bare (100)-oriented TaC surface, recoil ejection of C from the surface, outermost C atom with 5 C-Ta bonds to the surface, 9.255 eV recoil along the outward surface normal, 0.79 nm² cell, 0 K, single trajectory / r2SCAN molecular dynamics / normal kinetic energy of the C atom at 4.48 fs 8.46 eV / normal kinetic energy of the C atom at 9.33 fs 6.59 eV / normal kinetic energy of the C atom at 13.99 fs 4.74 eV / normal kinetic energy of the C atom at 20.88 fs 2.89 eV / normal kinetic energy of the C atom at 29.58 fs 1.88 eV / normal kinetic energy of the C atom at 38.38 fs 1.32 eV